## reaction Ru(PF3)5(g) + 3 CH3CH2I(g) + 15 H2(g) → Ru(s) + 3 C2H4(g) + 5 PH3(g) + 15 HF(g) + 3 HI(g)
r2SCAN+rVV10//rev-vdW-DF2 results
remark: this method missed its lab check, putting depositions too far uphill
electronic energy change of the reaction, ΔE: 14.19 eV
reaction Gibbs energy at 200 °C with all gaseous species at partial pressures of 1 bar: 8.27 eV
reaction Gibbs energy at 300 °C with all gaseous species at partial pressures of 1 bar: 6.94 eV
reaction Gibbs energy at 400 °C with all gaseous species at partial pressures of 1 bar: 5.65 eV

## reaction Rh(acac)(CO)2(g) + Al(CH3)3(g) → RhAl(s) + CH3CCC(CH3)O(g) + C2H2(g) + 3 CO(g) + 4 H2(g), acac: acetylacetonate
RPBE//rev-vdW-DF2 results
remark: this method missed its lab check, putting depositions too far uphill
electronic energy change of the reaction, ΔE: 5.94 eV
reaction Gibbs energy at 200 °C with all gaseous species at partial pressures of 1 bar: 0.56 eV
reaction Gibbs energy at 300 °C with all gaseous species at partial pressures of 1 bar: -0.37 eV
reaction Gibbs energy at 400 °C with all gaseous species at partial pressures of 1 bar: -1.29 eV

## the reaction 21 NiSi(s) + NiCp2(g) → 11 Ni2Si(s) + 10 SiC(s) + 5 H2(g)
rev-vdW-DF2 results
remark: this method missed its lab check, putting depositions too far uphill
electronic energy change of the reaction, ΔE: -5.18 eV
reaction Gibbs energy at 200 °C with all gaseous species at partial pressures of 1 bar: -7.86 eV
reaction Gibbs energy at 300 °C with all gaseous species at partial pressures of 1 bar: -8.22 eV
reaction Gibbs energy at 400 °C with all gaseous species at partial pressures of 1 bar: -8.56 eV

## reaction Rh(EtCp)(cod)(g) + 9/4 CH3OH(g) → Rh(s) + 15/2 C2H4(g) + 9/4 CO(g), cod: 1,5-cyclooctadiene
optB88-vdW//rev-vdW-DF2 results
remark: this method missed its lab check, putting depositions too far uphill
electronic energy change of the reaction, ΔE: 5.71 eV
reaction Gibbs energy at 200 °C with all gaseous species at partial pressures of 1 bar: -0.27 eV
reaction Gibbs energy at 300 °C with all gaseous species at partial pressures of 1 bar: -1.38 eV
reaction Gibbs energy at 400 °C with all gaseous species at partial pressures of 1 bar: -2.47 eV

## reaction Ti(CH3CH(CH3)O)4(g) + 1/2 [AlCl3]2(g) + 7/2 H2(g) → TiAl(s) + 4 CH3CH(CH3)OH(g) + 3 HCl(g)
RPBE//rev-vdW-DF2 results
remark: this method missed its lab check, putting depositions too far uphill
electronic energy change of the reaction, ΔE: 6.15 eV
reaction Gibbs energy at 200 °C with all gaseous species at partial pressures of 1 bar: 4.73 eV
reaction Gibbs energy at 300 °C with all gaseous species at partial pressures of 1 bar: 4.38 eV
reaction Gibbs energy at 400 °C with all gaseous species at partial pressures of 1 bar: 4.04 eV

## the reaction 11 Al3Ti(s) + Ti(C6H6)2(g) → 12 TiC(s) + 33 Al(s) + 6 H2(g)
rev-vdW-DF2 results
remark: this method missed its lab check, putting depositions too far uphill
electronic energy change of the reaction, ΔE: -5.43 eV
reaction Gibbs energy at 200 °C with all gaseous species at partial pressures of 1 bar: -10.29 eV
reaction Gibbs energy at 300 °C with all gaseous species at partial pressures of 1 bar: -10.97 eV
reaction Gibbs energy at 400 °C with all gaseous species at partial pressures of 1 bar: -11.66 eV

## the reaction Mo(PhMe)2(g) + 7 HCHO(g) → Mo(s) + 7 C2H2(g) + 7 CO(g) + 8 H2(g)
r2SCAN+rVV10//rev-vdW-DF2 results
remark: this method missed its lab check, putting depositions too far uphill
electronic energy change of the reaction, ΔE: 20.51 eV
reaction Gibbs energy at 200 °C with all gaseous species at partial pressures of 1 bar: 8.69 eV
reaction Gibbs energy at 300 °C with all gaseous species at partial pressures of 1 bar: 6.65 eV
reaction Gibbs energy at 400 °C with all gaseous species at partial pressures of 1 bar: 4.59 eV

## reaction 19 CoSi2(s) + Co(acac)3(g) → 20 CoSi(s) + 3 SiO2(s) + 15 SiC(s) + 21/2 H2(g), acac: acetylacetonate
RPBE//rev-vdW-DF2 results
remark: this method missed its lab check, putting depositions too far uphill
electronic energy change of the reaction, ΔE: -12.82 eV
reaction Gibbs energy at 200 °C with all gaseous species at partial pressures of 1 bar: -18.75 eV
reaction Gibbs energy at 300 °C with all gaseous species at partial pressures of 1 bar: -19.52 eV
reaction Gibbs energy at 400 °C with all gaseous species at partial pressures of 1 bar: -20.28 eV